Within HSE06, Au substituting for In in zinc-blende InAs (F-43m) (1 in 16) (remark: doubtful) is found to have an energy of substitution of 2.4 eV. A Bi dopant on an Y site (BiY) (next to 6 Se) in ordered YSe₀.₇₅S₀.₂₅ (Pm3̄m) (1 in 16) was studied in MS1 (remark: doubtful: it includes the strain energy of another functional's geometry), where its energy of substitution equals 3.5 eV. Zn substituting for Cd (site 3 of 3) in Cd3AsI3 (Pm) (1 in 12) was studied in r2SCAN, where its energy of substitution equals 0.0 eV. An Al dopant on a Pd site (AlPd) in KNaPdSe₂ (Cmc2₁) (1 in 6) was studied in r2SCAN+rVV10, where its energy of substitution equals 0.0 eV. A Pb dopant on an Al site (PbAl) (site 3 of 3) in h-TiAl₂ (1 in 24) was studied in PET-OMat-S (machine-learned potential), where its energy of substitution equals 1.8 eV. A Cl dopant on a S site (ClS) (next to 2 As) in As₂S₅ (Fdd2) (1 in 30) was studied in r2SCAN (remark: doubtful: it includes the strain energy of another functional's geometry), where its energy of substitution equals 0.1 eV. Within optB88-vdW, an Ag dopant on a Pd site (AgPd) in HfPdCu (P4/nmm) (1 in 8) (remark: doubtful: it includes the strain energy of another functional's geometry) is found to have an energy of substitution of 1.4 eV. A Ni dopant on a S site (NiS) in InS (Pnnm) (1 in 16) was studied in r2SCAN, where its energy of substitution equals 2.9 eV. An Au dopant on a Be site (AuBe) (site 1 of 2) in MgBe₂Te₃ (Cc) (1 in 12) was studied in PBEsol+D3(BJ) (remark: doubtful: it includes the strain energy of another functional's geometry), where its energy of substitution equals 1.5 eV. A Ta dopant on a Sc site (TaSc) (8-fold site) in Sc₄Pt₃Ag (R3̄m) (1 in 16) was studied in HSE06, where its energy of substitution equals 1.9 eV. Cr substituting for Al in NbRu2Al (Fm-3m) (1 in 8) was studied in r2SCAN+rVV10, where its energy of substitution equals 2.6 eV. Within r2SCAN, a Ba dopant on a Sr site (BaSr) in Sr₂TiAlO₆ (Fm3̄m) (1 in 8) is found to have an energy of substitution of 0.6 eV.